Crystal & Space group & Case & Functional & Remark & Result \\
\hline
CaInF6 & - & (001) film, about 13 Å thick, with Br for the outermost F & HSE06 & - & E_vac − EF 8.43 eV \\
Y3Pd2Zn & P-3m1, No. 164 & (10-10) slab, t_film = 8.5 Å & HISS & doubtful: it includes the strain energy of another functional's geometry & E_surf 1.15 J m-2 \\
HfTi2Al4 & I4/mmm, No. 139 & - & r2SCAN & - & average volume per atom 16.9 Å3/atom \\
CaFeCoC2 & I-4m2 & (100) surface, 8.5 Å film & HSE06 & - & computed E_gap 0.00 eV \\
CuAl4 & I4/mmm, No. 139 & Ga replacing Al (Ga_Al) (next to 12 Al), sublattice concentration 1/20 & PBEsol & - & density of states within about 0.4 eV of the Fermi energy 0.318 states/eV per atom \\
ordered Sn0.5Ge0.5 & Cm, No. 8 & - & TPSS & - & density of states within about 0.4 eV of the Fermi energy 0.109 states/eV per atom \\
P4N6O & Pnnm, No. 58 & (010) slab, t_film = 6.9 Å & HSE06 & - & computed E_gap 3.71 eV \\
V3W3Ge2 & R32 & - & r2SCAN & - & lattice parameter along the a axis 6.856 Å; lattice parameter c 8.369 Å; mass density 12.42 g/cm³; mean nearest-neighbour distance 2.481 Å; minimum interatomic distance 2.421 Å \\
Ge11C & C2, No. 5 & (100) slab, t_film = 4.1 Å & r2SCAN & - & mean nearest-neighbour distance 2.303 Å; extent of the slab's atomic coordinates along the surface normal 2.890 Å; minimum interatomic distance 1.978 Å \\
ordered Cd0.25Zn0.75S0.25Te0.75 & Pmm2, No. 25 & - & DD-RSH-CAM & - & computed largest energy gap near the Fermi level 1.729 eV; computed energy separation between the highest filled and lowest empty states 1.729 eV \\
Ba2AgAu4Sb3 & C222 & Zn substituting for Au (site 3 of 3), 1 in 12 & HSE06 & - & ΔE_sub 0.40 eV \\
HfSn2PtS8 & P3m1, No. 156 & - & HSE06 & - & computed largest energy gap near the Fermi level 1.562 eV; computed energy separation between the highest filled and lowest empty states 1.562 eV \\
La2YLu3O9 & P3m1, No. 156 & neutral Lu on the La site (Lu_La) (site 2 of 2), 60-atom cell, μi = μi(pure element) & PET-OMat-S (machine-learned potential) & - & formation energy -1.12 eV \\
C2HO2 & P21/m & N substituting for O (site 4 of 4), 1 in 16 & r2SCAN+D3(BJ) & - & net magnetic moment of the simulation cell (spin only) 1 Bohr magnetons; largest atomic spin magnetic moment 0.315 Bohr magnetons \\
ordered GeSe0.25S0.25Te0.5 & - & ultrathin sheet & HSE06 & - & computed E_gap 0.96 eV \\
Cd2BiSbAs2O10 & P1 & - & HSE06 & - & computed E_gap 3.86 eV \\